DFT results

r2SCAN+rVV10 predicts that alpha-BeCl2 in Ibam has a highest Γ-point phonon frequency without LO–TO splitting of 694 cm^-1, a Raman shift of the most intense peak of 338 cm^-1, a Raman scattering efficiency of the strongest peak above 50 cm⁻¹ of 68.5 10⁻⁹ per cm and steradian, a total Raman dS/dΩ (non-LO modes with ω > 50 cm⁻¹) of 133.7 10⁻⁹ per cm and steradian and an integrated intensity of the strongest Raman peak relative to the total above 50 cm⁻¹ (LO modes excluded) of 51 %.
HSE06+D3 predicts that ScCr2Ga in Fm-3m has a magnetic moment of 0.00 μB/atom.
r²SCAN gives ScMgAu3 in I4mm a magnetic moment of 0.00 μB/atom.
r²SCAN gives PdIn in Pm-3m an average volume per atom of 17.4 Å3/atom.
r2SCAN, at 300 K with vibrations predicts that Os2TiAl in Fm-3m has an equilibrium volume at 300 K (r2SCAN + phonons) of 14.18 Å3/atom.
r2SCAN+rVV10 predicts that Ca5Zn3 in I4/mcm has a formation energy from the elements of -0.18 eV per atom.
r²SCAN predicts that RbBiTi2O6 in R3m (remark: without LO-TO splitting) has a highest-frequency Γ mode without LO–TO splitting of 814 cm^-1.
Boltzmann equation in r2SCAN gives LuCuO2 in P63/mmc (temperature: 300) an average κL (r2SCAN, 300 K) of 20.3 W/m-K.